Q: What does r2SCAN give for an In atom (neighbours O at 2.07, 2.08, 2.11, 2.14 and 2.19 Å; nearest metal Ga at 3.14 Å; 5.97 Å from the defect) at an O vacancy holding one H (charge 0; as H on metal; the missing O was bonded to 1 In and 2 Ga; nearest metals In at 2.0 Å, Zn at 2.2 Å, In at 3.1 Å, Ga at 3.2 Å and Ga at 3.2 Å) in amorphous InGaZnO_x (In/Ga/Zn molar ratio 2/3/1) (remark: a learned potential made the glass; this form is never the stable one in HSE06)?
A: The integrated s spin density within the atom's PAW sphere is 0.001 electrons, the p component of the local spin magnetization in the PAW sphere is -0.002 electrons and the on-site d spin population (PAW sphere) is 0.000 electrons.